Simulation summary

| Crystal | Space group | Case | measured | Method | Remark | Result |
|---|---|---|---|---|---|---|
| AgAsS₂ | No. 9 | - | AgAsS2 (phase not stated): band gap 1.95 eV | r2SCAN | - | calculated E_g 1.37 eV |
| NaMoO₃ | No. 2 | element: Li | - | r2SCAN+U | - | average binding energy of interstitial Li 2.11 eV atom⁻¹; average Li intercalation voltage 2.11 V; volume expansion upon Li insertion 1.7 %; number of Li atoms inserted per formula unit 0.5; ΔE vs. competing phases (Li-filled host) 63 meV per atom |
| CuCo(SeO₃)₂ | No. 14 | - | - | r2SCAN+U | the magnetic order is undecided | total magnetic moment per atom 0.20 μ_B/atom |
| Cs₂TlAlH₆ | No. 225 | - | - | DD-r2SCANH with spin-orbit coupling | - | DD-r²SCANH direct–fundamental gap difference E_g,dir − E_g 0.42 eV |